Computed values

Formula & Case & Theory & Remark & Solution energy (taking up rock-salt MgO and giving off monoclinic ZrO2) [eV per Mg] & Change on doping in the vacuum-level step (face near the dopants minus far face) [eV] \\
\hline
free-standing (-111) slab of monoclinic (P21/c) ZrO2 with 6 cation layers & 1 substitutional Mg (Zr site, second cation layer) and 1 V_O per 44 Å² supercell, clean slab & LDA on r2SCAN+rVV10 geometries & not checked against measurements; includes a move of the O vacancy to the surface & 1.270 & -0.61 \\